Simulation summary

Q: What does TM give for Ti<sub>5</sub>Te<sub>4</sub> [I4/m] (remark: doubtful: it includes the strain energy of another functional's geometry)?
A: The formation energy per atom is -0.26 eV per atom.

Q: What does mBJ give for IrSbP [P2<sub>1</sub>/c]?
A: The harmonic average of the effective mass of holes over crystal directions is 0.339 m₀.

Task: estimate the DFT-HSE06 result for Ga<sub>4</sub>In<sub>3</sub>P<sub>5</sub>As<sub>2</sub> [R3m] (biaxial ε<sub>∥</sub> = +1.5%, (0001) plane).
Answer: computed direct band gap 0.939 eV

Q: What does DFT-r2SCAN give for Ti<sub>4</sub>Mn<sub>3</sub>Pd [P4/mmm] (remark: doubtful)?
A: The lattice parameter a is 4.304 Å, the length of lattice vector c is 6.076 Å, the density is 6.825 g/cm3, the average distance from each atom to its closest neighbor is 2.611 Å, the shortest center-to-vertex distance in the Mn coordination polyhedron is 2.586 Å and the longest Mn bond length in the first coordination shell is 2.684 Å.

Task: estimate the MS-PBEl result for Ba<sub>2</sub>Pt<sub>3</sub>HgSn<sub>4</sub> [P-4m2] (remark: doubtful).
Answer: average DOS within approximately ±0.2 eV of the Fermi level 0.426 states/eV per atom

Task: estimate the RPA@r2SCAN result for La<sub>2</sub>NiZnO<sub>6</sub> [C2/m] (remark: doubtful: it includes the strain energy of another functional's geometry).
Answer: formation energy per atom -2.47 eV per atom

Q: What does evGW@r2SCAN give for Ba2LaRuO6 [R-3] (+2% uniaxial strain along [0001])?
A: The computed energy gap is 2.48 eV.

Task: estimate the PET-OMat-S (machine-learned potential) result for Cu<sub>2</sub>ZnSnS<sub>2</sub>Se<sub>2</sub> [P1].
Answer: V/N 22.0 Å³ per atom

Q: What does DFT (LDA) give for NaUSe4 [R-3m] (remark: without LO-TO splitting)?
A: The highest phonon wavenumber at q = 0 (without LO–TO splitting) is 217 cm⁻¹.

Task: estimate the PET-OMat-S (machine-learned potential) result for D1a WNi<sub>4</sub> (under uniaxial strain of -1.2% in the [110] direction).
Answer: elastic strain energy 1.037 meV atom⁻¹ and uniaxial normal stress (compression negative) -2.338 GPa

Task: estimate the EAM (force field) result for MoCo<sub>5</sub>PtAl [Amm2] (remark: without LO-TO splitting).
Answer: highest phonon wavenumber at q = 0 (without LO–TO splitting) 330 cm⁻¹

Task: estimate the DFT-r2SCAN result for Al2SiO5 [Pnnm].
Answer: conduction-band effective mass 0.46 m₀

Q: What does DFT-PBEsol give for CePtSi [I4<sub>1</sub>md] (under an applied pressure of 4.5 GPa)?
A: The V/N is 19.5 Å³ per atom.

Task: estimate the r2SCAN+D4 result for Yb<sub>4</sub>As<sub>2</sub>O [I4/mmm] (remark: doubtful: it includes the strain energy of another functional's geometry).
Answer: formation energy per atom -2.24 eV per atom

Task: estimate the DFT-r2SCAN result for Y<sub>2</sub>W [I4/mmm] (under an applied pressure of 4 GPa).
Answer: volume change -6.508 %

Q: What does DFT-r2SCAN give for Sc<sub>6</sub>S<sub>2</sub>OSe<sub>6</sub> [Imm2] (biaxial ε<sub>∥</sub> = -1.2%, (001) plane)?
A: The elastic strain energy is 0.841 meV atom⁻¹ and the average in-plane stress (tensile positive) is -0.347 GPa.

Q: What does DFT-r2SCAN give for PdIn2F5 [P4/mmm] (-1% biaxial strain in the (001) plane)?
A: The lattice parameter a is 5.879 Å, the length of lattice vector c is 4.249 Å, the density is 4.874 g/cm3, the average distance from each atom to its closest neighbor is 2.226 Å, the shortest center-to-vertex distance in the F coordination polyhedron is 1.961 Å and the longest F bond length in the first coordination shell is 2.124 Å.

Task: estimate the PET-OMat-S (machine-learned potential) result for MnFe<sub>2</sub>In<sub>3</sub> [P4/mmm] (remark: not the ground state).
Answer: V/N 16.9 Å³ per atom

Q: What does DFT-HSE06 give for 8H-SiC [P63mc] (-1.6% biaxial strain in the (11-20) plane)?
A: The conduction-band effective mass is 0.37 m₀.
In experiments on unstrained SiC (alpha, wurtzite, P63mc), the electron mass is 0.6 m_e (300 K).

Q: What does DFT-r2SCAN give for Cu3AgGe2S4Se2 [P1]?
A: The computed direct band gap is 0.500 eV.

Task: estimate the MVS result for BaMg2Au3 [P4/mmm] (remark: doubtful).
Answer: average DOS within approximately ±0.2 eV of the Fermi level 0.420 states/eV per atom

Q: What does DFT-PBEsol give for Mg<sub>2</sub>Hf<sub>4</sub>CN [P-3m1]?
A: The V/N is 17.4 Å³ per atom.

Task: estimate the MACE-MPA-0 (machine-learned potential) result for Hf<sub>4</sub>InC<sub>2</sub>Sb [P-6m2].
Answer: V/N 17.6 Å³ per atom

Task: estimate the DFT-PBEsol result for BeMgO2 [I-42d].
Answer: elastic modulus C<sub>33</sub> 157.3 GPa, elastic modulus C<sub>44</sub> 126.8 GPa, ν<sub>VRH</sub> 0.310, longitudinal sound velocity v<sub>l</sub> (polycrystalline) 9.143 km/s, transverse acoustic velocity v<sub>T</sub> in polycrystalline form 4.795 km/s and Θ<sub>D</sub> (elastic) 765.7 K